[LDA on r2SCAN+rVV10 geometries] a free-standing (111) film of 5 cation layers cut from cubic P-43m HfO2, with 1 HF taken up on each face per 44 Å² cell (remark: not checked against measurements; the film left that phase as it relaxed, and what it became depends on the search; sensitive to the arrangement of H): magnitude of the vacuum-level step across the film = 0.00 eV
[PBEsol on r2SCAN+rVV10 geometries] freestanding ZrO2 membrane with (010) faces and 8 cation layers, derived from the polar oIII polymorph (Pca2_1), polar axis: c, adsorbed H2O: 2 per face, cell area: 27 Å² (remark: not checked against measurements; sensitive to the arrangement of H): magnitude of the vacuum-level step across the film = 0.00 eV
[r2SCAN on r2SCAN+rVV10 geometries] a free-standing (010) film of 6 cation layers cut from monoclinic (P21/c) Hf0.5Zr0.5O2, Hf and Zr in alternate planes, with 2 NH3 taken up on each face per 27 Å² cell (remark: not checked against measurements; sensitive to the arrangement of H): magnitude of the vacuum-level step across the film = 0.08 eV
[r2SCAN+rVV10] unsupported 12-cation-layer slab model of the (10-10) surface of α-Al2O3 (corundum, R-3c), indexed with a = 4.8 Å, b = 4.8 Å, c = 13.0 Å, coverage of 3 HCl per 62 Å² on each surface (remark: not checked against measurements; sensitive to the arrangement of H): magnitude of the vacuum-level step across the film = 0.00 eV
[r2SCAN+rVV10] a free-standing (01-11) film of 6 cation layers cut from hexagonal (P-3m1) La2O3, indexed on a 3.9 × 3.9 × 6.1 Å cell, 2×1 cell, with 3 H2O taken up on each face per 55 Å² cell (remark: not checked against measurements; sensitive to the arrangement of H): magnitude of the vacuum-level step across the film = 0.00 eV, IP − IP_bare (each from the bulk valence band edge and averaged over both faces) = 0.25 eV
[r2SCAN on r2SCAN+rVV10 geometries] a free-standing (-201) film of 6 cation layers cut from β (C2/m) Ga2O3, indexed on a 12.2 × 3.0 × 5.8 Å cell, 2×1 cell, with 2 NH3 taken up on each face per 45 Å² cell (remark: not checked against measurements; sensitive to the arrangement of H): magnitude of the vacuum-level step across the film = 0.01 eV